We ran RPBE on migration of H atoms through the bulk copper lattice (remark: the same calculation in r2SCAN missed its lab check) and found that its E(substitutional H) − E(most stable H state there) is 0.85 eV and its E(H_i) − E(most stable H state there) is 0.00 eV.